| formula | space group | system | lab value | method | remark | mean electron mass [electron masses] |
|---|---|---|---|---|---|---|
| RbIn₂TlSe₄ | P6̄m2, No. 187 | - | - | DFT (PBEsol) | - | 0.28 |
| C6H4S4 | P-1 | at 0.5 GPa | - | HSE12 | doubtful | 2.21 |
| KO | Cmce, No. 64 | uniaxial [100] strain of +1.5% | - | DFT-LDA | - | 0.96 |
| Mg₂Pb₅S₅Se₂ | Cm, No. 8 | uniaxial [010] strain of -3% | - | r2SCAN meta-GGA | - | 0.27 |
| InGaZnO₄ | R3m, No. 160 | - | InGaZnO4 (amorphous): electron mass = 0.34 m_e | DFT (PBEsol) | - | 0.19 |
| YLuTa₂N₄O₂ | Fmm2, No. 42 | - | - | WC | - | 0.44 |
| Li₂CuAsS₄ | Pc, No. 7 | - | - | r2SCAN meta-GGA | - | 0.89 |
| CuBiO₂ | P2₁/m, No. 11 | - | - | EV93 | - | 0.47 |
| CdSiP₂ | I4̄2d, No. 122 | - | - | DFT (PBEsol) | - | 0.34 |
| Ga₅Al₃Se₇S | P3m1, No. 156 | pressure: 1.5 GPa | - | HSE06+D3 | - | 0.53 |
| C₁₀H₉N₃ | P1̄, No. 2 | pressure: 0.5 GPa | - | r2SCAN+D3(BJ) | doubtful | 8.43 |
| Mg₂BiPO₆ | Cmcm, No. 63 | - | - | r2SCAN meta-GGA | - | 0.83 |
| C₈H₁₂O₄ | P1̄, No. 2 | - | - | r2SCAN+D3(BJ) | doubtful | 4.47 |
| B₅PAs₂Sb₂ | I4̄m2, No. 119 | - | - | DFT (PBEsol) | - | 0.35 |
| Na2Li2MgZnTe4 | Cm | +3.6% uniaxial strain along [010], other dimensions held | - | HSE06 hybrid DFT | - | 0.19 |
| NaPuCO₅ | P6₃/mmc, No. 194 | - | - | r2SCAN meta-GGA | doubtful | 4.87 |
| MgIn2HfO6 | R-3 | -0.5% uniaxial strain along [1-100] | - | DFT (PBEsol) | - | 0.33 |
| KSnH | P2₁/m, No. 11 | - | - | vdW-DF | - | 0.12 |
| BeAg2HfS4 | I-42m | - | - | vdW-DF3-opt2 | doubtful | 3.37 |
| MgZrSe₂ | P6₃/mmc, No. 194 | - | - | r2SCAN meta-GGA | - | 0.59 |
| CH₃N₃O₂S | P1̄, No. 2 | uniaxial [001] strain of +2% | - | r2SCAN+rVV10 | - | 5.05 |
| In₆WO₁₂ | R3̄, No. 148 | - | - | TPSS | - | 0.24 |
| alpha-BaZrP₂O₈ | C2/m, No. 12 | - | - | r2SCAN meta-GGA | doubtful | 1.73 |
| SnC₂N₂Te₂ | P1̄, No. 2 | - | - | rev-vdW-DF2 | - | 1.12 |